Q: What does r²SCAN+rVV10 give for RbBr(100) covered by AuSn4(001)?
A: The smallest cross-interface atomic separation is 3.43 Å and the interface dipole is 0.70 eV.

Q: What does r²SCAN+rVV10 with HSE06 band edges give for a MgGeP2(110)/PtO2(010) heterostructure?
A: The valence band step from PtO2 to MgGeP2 is 0.62 eV and the conduction band step from PtO2 to MgGeP2 is 0.59 eV.

Q: What does r²SCAN+rVV10 give for AgCl(100) covered by Ar(100)?
A: The ideal work of separation is 0.14 J/m², the smallest cross-interface atomic separation is 3.45 Å and the interface dipole is -0.24 eV.

Task: estimate the r²SCAN+rVV10 result for SbI3(0001) covered by NiGe(011) (remark: this method failed a lab check: work of separation).
Answer: ideal work of separation 0.31 J/m²

Q: What does r²SCAN+rVV10 give for F-43m InAs(110) on P21/m PbTi3O7(100)?
A: The ideal work of separation is 0.36 J/m², the smallest cross-interface atomic separation is 1.81 Å and the interface dipole is 0.95 eV.

Task: estimate the r²SCAN+rVV10 with HSE06 band edges result for a CaZrO3(100)/InGaSb2(100) [zincblende (110)] heterostructure.
Answer: valence band step from InGaSb2 to CaZrO3 -3.79 eV and conduction band step from InGaSb2 to CaZrO3 1.73 eV

Q: What does r²SCAN give for the 6H-SiC(0001)–HfSi2 interface?
A: The specific interface energy γi is 1.69 J/m².

Q: What does r²SCAN+rVV10 give for P63/mmc Ti(10-10) on P42/m PdS(001) (remark: this method failed a lab check: work of separation)?
A: The ideal work of separation is 4.57 J/m².

Task: estimate the r²SCAN result for the largely disordered NiZr–a-HfSiO4 interface (remark: a learned potential made the glass; this method failed its lab check).
Answer: effective work function (EWF) 3.994 eV

Task: estimate the r²SCAN result for BiLa on amorphous Al2O3 (remark: a learned potential made the glass; this method failed a lab check: effective work function on HfO₂).
Answer: effective work function (EWF) 3.371 eV

Q: What does r²SCAN+rVV10 give for cubic CdS(110) covered by TmTl(110) (remark: this method failed a lab check: work of separation)?
A: The ideal work of separation is 1.47 J/m².

Q: What does r²SCAN give for the CdTe(001)–TiAl interface?
A: The specific interface energy γi is 0.50 J/m².

Q: What does r²SCAN+rVV10 give for Fdd2 Ag2O3(010) on P-4m2 InGaAs2(100) [zincblende (110)]?
A: The ideal work of separation is 3.93 J/m², the smallest cross-interface atomic separation is 1.68 Å and the interface dipole is 1.21 eV.

Task: estimate the r²SCAN result for Mg substituting for Ge or Si at the Si/Si0.75Ge0.25(001) interface (1.66×10¹⁴ atoms/cm²) (remark: the alloy is an ordered stand-in).
Answer: interface segregation energy with respect to a bulk-like site in Si0.75Ge0.25 -0.06 eV, impurity energy at the interface relative to the Si interior -0.26 eV and E(solute in Si) − E(solute in Si0.75Ge0.25) 0.20 eV

Task: estimate the r²SCAN with HSE06 band edges result for the crystalline Pd–a-Al2O3 interface, with 2 interfacial O atoms per nm² (remark: a learned potential made the glass; doubtful).
Answer: barrier height ΦBp 2.52 eV

Q: What does r²SCAN+rVV10 give for P4/mmm BaNb7O9(001) on R3m GeTe(11-20) (remark: this method failed a lab check: work of separation)?
A: The ideal work of separation is 0.80 J/m².